With revPBE, we obtain for a (10-10)-oriented surface of hexagonal Br3CdCs (13.7 Å film) (remark: doubtful: it includes the strain energy of another functional's geometry) a surface formation energy of 0.06 J m-2.

Calculations on a (001)-oriented surface of C3Si2 (space group C2/m) (12.7 Å film) with GGA-PBEsol yield a surface formation energy of 1.17 J m-2.

With PET-MAD-S 1.6+D3(BJ) (machine-learned potential), we obtain for a (11-20)-oriented surface of AlGa2InSb4 (space group P3m1) (6.6 Å film) a surface formation energy of 0.62 J m-2.

With GGA-PBEsol, we obtain for a (11-20)-oriented surface of As2In3Sb (space group P3m1) (6.6 Å film) a surface formation energy of 0.51 J m-2.

Calculations on the (100) surface of KNaSe (space group Pnma) (8.1 Å film) with GGA-PBE yield a surface formation energy of 0.40 J m-2.

With GGA-PBE, we obtain for a (11-20)-oriented surface of rhombohedral Bi (space group R-3m) (6.9 Å film) a surface formation energy of 0.38 J m-2. In the lab, Bi (phase not stated) shows a mean surface energy of 0.55 J/m² (523 K, approximate value).

With vdW-DF, we obtain for a (010)-oriented surface of ordered Ga0.8Al0.2As (space group Cm) (4.1 Å film) (remark: doubtful: it includes the strain energy of another functional's geometry) a surface formation energy of 0.51 J m-2.

With GGA-PBEsol, we obtain for a (10-10)-oriented surface of SSn3Te2 (space group P-3m1) (11.2 Å film) a surface formation energy of 0.40 J m-2.

Calculations on a (001)-oriented surface of pseudobrookite-type MgO5Ti2 (10.1 Å film) with rigid-ion Morse (force field) yield a surface formation energy of 1.41 J m-2.

Calculations on the (010) surface of CuIn2 (space group C2/m) (5.2 Å film) with GGA-PBEsol yield a surface formation energy of 0.69 J m-2.

Calculations on a (001)-oriented surface of rock-salt LuN (7.1 Å film) with GGA-PBE yield a surface formation energy of 1.19 J m-2.

With GGA-PBE, we obtain for the (001) surface of monoclinic HfO2 (space group P21/c) (10.5 Å film) a surface formation energy of 1.37 J m-2.